[r²SCAN+U] Ca2Ti5O9 [P1], (2-10) surface, on: cation (remark: with the H2O split): adsorption energy of H2O at a cation site = -1.66 eV
[r2SCAN] NiWO4 [P2/c], (010) surface, on: cation: adsorption energy of H2O at a cation site = -0.98 eV, adsorption energy of NH3 at a cation site = -1.24 eV, relative energy of adsorption ΔE_ad(H2O) − ΔE_ad(NH3) at a surface metal or metalloid ion = 0.26 eV
[r2SCAN] wurtzite ZnO(10-10) surface [No. 186], on: cation: adsorption energy of H2O at a cation site = -1.12 eV, adsorption energy of NH3 at a cation site = -1.18 eV, relative energy of adsorption ΔE_ad(H2O) − ΔE_ad(NH3) at a surface metal or metalloid ion = 0.06 eV
[r2SCAN] dreyerite (BiVO4), (100)-oriented surface: adsorption energy of H2O at a cation site = -0.53 eV, adsorption energy of NH3 at a cation site = -0.64 eV, relative energy of adsorption ΔE_ad(H2O) − ΔE_ad(NH3) at a surface metal or metalloid ion = 0.11 eV
[r2SCAN] RbZn2VMoO8(110) surface [No. 15]: adsorption energy of H2O at a cation site = -1.27 eV, adsorption energy of NH3 at a cation site = -1.45 eV, relative energy of adsorption ΔE_ad(H2O) − ΔE_ad(NH3) at a surface metal or metalloid ion = 0.17 eV
[r²SCAN+U] Mg3RuW4O16(010) surface [No. 2]: adsorption energy of H2O at a cation site = -1.35 eV, adsorption energy of CO at a cation site = -2.75 eV, relative energy of adsorption ΔE_ad(CO) − ΔE_ad(H2O) at a surface metal or metalloid ion = -1.40 eV
[r2SCAN] GaVO4(01-12) surface [No. 152], on: cation: adsorption energy of H2O at a cation site = -1.01 eV, adsorption energy of NH3 at a cation site = -1.67 eV, relative energy of adsorption ΔE_ad(H2O) − ΔE_ad(NH3) at a surface metal or metalloid ion = 0.66 eV
[r2SCAN] Cu3Ga2IrO6(100) surface [No. 12]: adsorption energy of H2O at a cation site = -0.74 eV, adsorption energy of CO at a cation site = -0.35 eV, relative energy of adsorption ΔE_ad(CO) − ΔE_ad(H2O) at a surface metal or metalloid ion = 0.39 eV
[r2SCAN] monoclinic wolframite ScNbO4(010) surface, on: cation: adsorption energy of H2O at a cation site = -1.07 eV, adsorption energy of NH3 at a cation site = -1.09 eV, relative energy of adsorption ΔE_ad(H2O) − ΔE_ad(NH3) at a surface metal or metalloid ion = 0.02 eV
[r2SCAN] Ba2CeOsO6 [Fm-3m], (010) surface, on: cation (remark: with the H2O split): adsorption energy of H2O at a cation site = -2.84 eV
[r²SCAN+U] MnTi2O6(20-3) surface [No. 12], on: cation: adsorption energy of H2O at a cation site = -1.09 eV, adsorption energy of NH3 at a cation site = -1.59 eV, relative energy of adsorption ΔE_ad(H2O) − ΔE_ad(NH3) at a surface metal or metalloid ion = 0.50 eV
[r²SCAN+U] MoTeO6(001) surface [No. 2]: adsorption energy of H2O at a cation site = -1.21 eV, adsorption energy of NH3 at a cation site = -1.55 eV, relative energy of adsorption ΔE_ad(H2O) − ΔE_ad(NH3) at a surface metal or metalloid ion = 0.34 eV
[r²SCAN+U] Ti2O3(130) surface [No. 71], on: cation (remark: with the H2O split): adsorption energy of H2O at a cation site = -0.96 eV, relative energy of adsorption ΔE_ad(H2O) − ΔE_ad(NH3) at a surface metal or metalloid ion = 0.09 eV
[r2SCAN] MnGeO4 [Cmmm], (010) surface, on: cation (remark: with the H2O split): adsorption energy of H2O at a cation site = -1.30 eV, relative energy of adsorption ΔE_ad(H2O) − ΔE_ad(NH3) at a surface metal or metalloid ion = 0.13 eV
[r2SCAN] Bi3CuW3TeO16(100) surface [No. 1], on: cation: adsorption energy of H2O at a cation site = -1.32 eV, adsorption energy of NH3 at a cation site = -1.58 eV, relative energy of adsorption ΔE_ad(H2O) − ΔE_ad(NH3) at a surface metal or metalloid ion = 0.26 eV
[r²SCAN+U] Cu3TiO4(12-1) surface [No. 2], on: cation (remark: with the H2O split): adsorption energy of H2O at a cation site = -0.93 eV, relative energy of adsorption ΔE_ad(CO) − ΔE_ad(H2O) at a surface metal or metalloid ion = 0.40 eV
[r²SCAN+U] TiWO5(101) surface [No. 12], on: cation: adsorption energy of H2O at a cation site = -0.63 eV, adsorption energy of NH3 at a cation site = -0.82 eV, relative energy of adsorption ΔE_ad(H2O) − ΔE_ad(NH3) at a surface metal or metalloid ion = 0.19 eV
[r²SCAN+U] MoO(PO4) [No. 85], (001)-oriented surface, on: cation: adsorption energy of H2O at a cation site = -0.83 eV, adsorption energy of NH3 at a cation site = -1.00 eV, relative energy of adsorption ΔE_ad(H2O) − ΔE_ad(NH3) at a surface metal or metalloid ion = 0.18 eV
[r²SCAN+U] Mo2O3(100) surface [No. 60] (remark: with the H2O split): adsorption energy of H2O at a cation site = -1.44 eV, relative energy of adsorption ΔE_ad(CO) − ΔE_ad(H2O) at a surface metal or metalloid ion = 0.27 eV
[r2SCAN] Cu2WO4(11-1) surface [No. 15], on: cation: adsorption energy of H2O at a cation site = -0.66 eV
[r2SCAN] Li2MgPtTi2O8(100) surface [No. 96], on: cation (remark: with the H2O split): adsorption energy of H2O at a cation site = -1.50 eV, relative energy of adsorption ΔE_ad(H2O) − ΔE_ad(NH3) at a surface metal or metalloid ion = 0.31 eV
[r²SCAN+U] TiO2 [C2/m], (111) surface, on: cation: adsorption energy of H2O at a cation site = -0.94 eV, adsorption energy of NH3 at a cation site = -1.25 eV, relative energy of adsorption ΔE_ad(H2O) − ΔE_ad(NH3) at a surface metal or metalloid ion = 0.31 eV
[r2SCAN] ordered Zr0.25Ti0.75O2(100) surface [No. 29] (remark: with the H2O split): adsorption energy of H2O at a cation site = -2.28 eV
[r2SCAN] Y2GaIrW2O12 [P21], (10-3) surface, on: cation: adsorption energy of H2O at a cation site = -1.93 eV, adsorption energy of NH3 at a cation site = -2.54 eV, relative energy of adsorption ΔE_ad(H2O) − ΔE_ad(NH3) at a surface metal or metalloid ion = 0.62 eV
[r²SCAN+U] Cu3Cr2IrO6(100) surface [No. 12], on: cation: adsorption energy of H2O at a cation site = -1.30 eV, adsorption energy of NH3 at a cation site = -1.89 eV, relative energy of adsorption ΔE_ad(H2O) − ΔE_ad(NH3) at a surface metal or metalloid ion = 0.59 eV
[r2SCAN] Ca2GaSb(BO3)4 [P-1], (221) surface, on: cation (remark: with the H2O split): adsorption energy of H2O at a cation site = -2.09 eV, relative energy of adsorption ΔE_ad(H2O) − ΔE_ad(NH3) at a surface metal or metalloid ion = -0.25 eV
[r2SCAN] β-VO(PO4), (001)-oriented surface, on: cation: adsorption energy of H2O at a cation site = -1.07 eV, adsorption energy of NH3 at a cation site = -1.38 eV, relative energy of adsorption ΔE_ad(H2O) − ΔE_ad(NH3) at a surface metal or metalloid ion = 0.31 eV
[r2SCAN] Sr3W2O9(001) surface [No. 15]: adsorption energy of H2O at a cation site = -0.78 eV, adsorption energy of CO at a cation site = -0.28 eV, relative energy of adsorption ΔE_ad(CO) − ΔE_ad(H2O) at a surface metal or metalloid ion = 0.50 eV
[r²SCAN+U] AgFeMo2O8(001) surface [No. 15], on: cation: adsorption energy of H2O at a cation site = -0.93 eV, adsorption energy of NH3 at a cation site = -1.29 eV, relative energy of adsorption ΔE_ad(H2O) − ΔE_ad(NH3) at a surface metal or metalloid ion = 0.36 eV
[r²SCAN+U] CaV4O8(010) surface [No. 8]: adsorption energy of H2O at a cation site = -1.39 eV, adsorption energy of CO at a cation site = -0.73 eV, relative energy of adsorption ΔE_ad(CO) − ΔE_ad(H2O) at a surface metal or metalloid ion = 0.66 eV
[r2SCAN] MgCoAlO4 [Imma], (001) surface: adsorption energy of H2O at a cation site = -1.02 eV, adsorption energy of CO at a cation site = -1.41 eV
[r²SCAN+U with 6 eV on Ni] NiPtO3(01-12) surface [No. 148], on: cation, u: Ni 6 (remark: with the H2O split): adsorption energy of H2O at a cation site = -1.88 eV